Calculated properties

formula, symmetry, case, functional, remark, conduction-band effective mass [m0], experimental value
ZnSeO3, "Pbca, No. 61", +1.5% strain applied along the [100] axis, PBEsol, "doubtful: the k-points may have missed a band edge, or a crossing of bands", 0.96, -
YMn2O4, "C2/c, No. 15", "biaxial ε∥ = -1%, (001) plane", PBE, not the ground state; doubtful, 1.21, -
wolframite-type ScTaO4, -, +3% strain applied along the [001] axis, r²SCAN, doubtful, 1.94, -
beta-Si3N4, P63/m, +1.5% shear strain between [11-20] and [1-100], GLLB-SC, -, 0.42, "Si3N4 (amorphous): electron mass = 0.5 m_e (film, approximate value)"
PbSnP2, P3m1, -, PBE+D3(BJ), -, 0.33, -
Cd2ZnS3, "C2, No. 5", -, PBE, -, 0.14, -
BaSnHf2O6, "P4/mmm, No. 123", -, PBEsol, -, 0.63, -
KAsF6, "R-3, No. 148", -, r²SCAN, -, 0.89, -
Cd2BiTaO6, "R-3, No. 148", "biaxial ε∥ = -1%, (0001) plane", LAK, -, 0.48, -
I-AuBr, "I4_1/amd, No. 141", "biaxial ε∥ = -1.5%, (001) plane", PBE+D3(BJ), doubtful, 0.18, -
Mg2H2GeO5, "Imm2, No. 44", -, PBE+D3(BJ), -, 0.45, -
Sc4Y3N7, "C2/m, No. 12", -, r2SCAN+D3(BJ), doubtful, 0.22, -
BiAlO3, R3m, +1.5% uniaxial strain along [11-20], PBE, -, 0.32, -
LaSc5Al2O12, "Cm, No. 8", with the lattice vectors of LaY5Al2O12, PBE, doubtful, 7.07, -
La2ScAlO6, "I4/m, No. 87", -, PBEsol, -, 0.67, -
Cs2Ba2Cl5Br, "Cmmm, No. 65", -, LDA, -, 0.40, -
tetragonal PbTiO3, "P4mm, No. 99", "biaxial ε∥ = +0.5%, (001) plane", PBEsol, doubtful: the result may have an error that comes from the set-up or the analysis, 0.79, -
MgSn5O6, P4mm, -, r2SCAN+D3(BJ), -, 0.37, -
BiCl3, -, "sheet, -0.8% uniaxial strain in its plane, at right angles to a shortest lattice vector", LDA, -, 0.67, -
CuBiSbCl, "P3m1, No. 156", at a pressure of 1 GPa, PBE+D3(BJ), -, 0.29, -
Pb2ZrSnO6, "I4/m, No. 87", -, r²SCAN, -, 0.32, -
Mg7ZnO8, "Cmmm, No. 65", -1.5% strain applied along the [100] axis, LDA, -, 0.36, -
Se, P3121, "+3% biaxial strain in the (0001) plane, other dimensions held", r2SCAN+rVV10, -, 0.25, -
Zn4InScO7, "P6_3/mmc, No. 194", with the lattice vectors of Zn4InGaO7, PBE, -, 0.22, -
Al2B3N3P2, "Cm, No. 8", at a pressure of 5 GPa, LDA, -, 0.44, -
InSc3N4, Pmm2, "+3% biaxial strain in the (001) plane, other dimensions held", PBE, -, 0.36, -
ZnCdGeSiO6, "R3, No. 146", -, r²SCAN, -, 0.28, -
ScInSiGeO7, P1, +2.4% biaxial strain in the (001) plane, PBEsol, -, 0.42, -
BaHfSi3O9, "P-6c2, No. 188", "biaxial ε∥ = +0.8%, (0001) plane", BLYP, -, 0.64, -
K3AgCr2O8, "P-3m1, No. 164", -, PBE+U, doubtful, 4.07, -
HfGeO4, "P4/nbm, No. 125", -, vdW-DF-cx, doubtful, 0.66, -
YSc2In2N5, "R3m, No. 160", "biaxial ε∥ = +3%, (0001) plane", PBE, -, 0.62, -